## MoRu4Cu [No. 97], cell parameters taken from MoCo4Cu
PBEsol results
spectral reflectance at 589 nm: 65.33 %
index of refraction at 589 nm: 4.374
589 nm extinction coefficient: 4.646
index of refraction at 193 nm: 1.289
193 nm extinction coefficient: 3.057

## TiCo3 [Fm-3m]
r2SCAN results
spectral reflectance at 589 nm: 56.10 %
index of refraction at 589 nm: 4.146
589 nm extinction coefficient: 3.361
index of refraction at 193 nm: 0.801
193 nm extinction coefficient: 1.809

## Ti7Ni [No. 139]
WC results
spectral reflectance at 589 nm: 57.33 %
index of refraction at 589 nm: 2.766
589 nm extinction coefficient: 3.427
index of refraction at 193 nm: 1.185
193 nm extinction coefficient: 1.997

## AgCu2S2O10 [C2/m], -3% uniaxial strain along [010], other dimensions held
PBEsol results
spectral reflectance at 589 nm: 11.90 %
index of refraction at 589 nm: 1.033
589 nm extinction coefficient: 0.747
index of refraction at 193 nm: 2.061
193 nm extinction coefficient: 0.214

## CdAuSn [No. 216]
r2SCAN results
spectral reflectance at 589 nm: 58.32 %
index of refraction at 589 nm: 4.007
589 nm extinction coefficient: 3.659
index of refraction at 193 nm: 0.723
193 nm extinction coefficient: 1.618

## 1T-SiTe2
mBEEF results
spectral reflectance at 589 nm: 37.11 %
index of refraction at 589 nm: 3.715
589 nm extinction coefficient: 1.182
index of refraction at 193 nm: 1.376
193 nm extinction coefficient: 2.222

## AuSbSn [No. 166]
AM05 results
spectral reflectance at 589 nm: 74.00 %
index of refraction at 589 nm: 2.024
589 nm extinction coefficient: 4.690
index of refraction at 193 nm: 0.756
193 nm extinction coefficient: 2.006

## In5BAs6 [No. 6], under biaxial strain of +2% in the (001) plane
r2SCAN+rVV10 results
spectral reflectance at 589 nm: 37.34 %
index of refraction at 589 nm: 3.748
589 nm extinction coefficient: 1.175
index of refraction at 193 nm: 1.185
193 nm extinction coefficient: 2.430

## HCl [Fm-3m], at 1.5 GPa
SCAN results
spectral reflectance at 589 nm: 35.97 %
index of refraction at 589 nm: 3.660
589 nm extinction coefficient: 1.072
index of refraction at 193 nm: 0.118
193 nm extinction coefficient: 1.599

## HNiSe2 [No. 31]
r2SCAN+rVV10 results
spectral reflectance at 589 nm: 44.20 %
index of refraction at 589 nm: 2.698
589 nm extinction coefficient: 2.380
index of refraction at 193 nm: 1.587
193 nm extinction coefficient: 0.890

## HgSnSTe [I-4m2]
SG4 results
spectral reflectance at 589 nm: 60.37 %
index of refraction at 589 nm: 3.749
589 nm extinction coefficient: 3.910
index of refraction at 193 nm: 1.311
193 nm extinction coefficient: 1.801

## HgO [No. 186]
MS-PBEl results
spectral reflectance at 589 nm: 23.22 %
index of refraction at 589 nm: 2.406
589 nm extinction coefficient: 0.966
index of refraction at 193 nm: 1.710
193 nm extinction coefficient: 0.506
measured: HgO (montroydite, orthorhombic, Pnma): refractive index 2.5 (at 589 nm, single value)

## CsAgCdS2 [No. 119]
rev-vdW-DF2 results
spectral reflectance at 589 nm: 21.30 %
index of refraction at 589 nm: 2.667
589 nm extinction coefficient: 0.329
index of refraction at 193 nm: 2.006
193 nm extinction coefficient: 1.956

## Li8In [No. 139], cell parameters taken from Li8Ag
r2SCAN results
spectral reflectance at 589 nm: 83.63 %
index of refraction at 589 nm: 0.568
589 nm extinction coefficient: 3.379
index of refraction at 193 nm: 0.506
193 nm extinction coefficient: 1.184

## CdGa2HfO6 [P-6m2]
r2SCAN+rVV10 results
spectral reflectance at 589 nm: 11.07 %
index of refraction at 589 nm: 1.982
589 nm extinction coefficient: 0.152
index of refraction at 193 nm: 2.132
193 nm extinction coefficient: 0.875

## LaCuCoP2 [No. 119]
mBEEF results
remark: doubtful: it relaxed to a cell whose proportions differ from the given one's by over 8%
spectral reflectance at 589 nm: 41.02 %
index of refraction at 589 nm: 2.591
589 nm extinction coefficient: 2.163
index of refraction at 193 nm: 1.828
193 nm extinction coefficient: 1.879